Compound, Case, Functional, Remark, ΔE_mix vs. isostructural 2D HfSeTe and 2D HfSTe [meV per atom]
Hf2 S1 Se1 Te2, 2D sheet, PBEsol, doubtful: it includes the strain energy of another functional's geometry, -0.558